First-principles data

| formula | symmetry | system | theory | remark | result |
|---|---|---|---|---|---|
| Ga6S2SeTe3 | - | neutral Te antisite on the S site in a sheet, 36-atom host supercell | DFT-PBEsol | doubtful | conduction band minimum below the vacuum level 4.18 eV |
| Ga2In2SSe3 | P3m1 | substitutional P on the S site, 1 of 4 replaced | vdW-DF-cx | doubtful | net spin magnetic moment per cell 0.159 μB; highest spin moment of any atom 0.036 μB |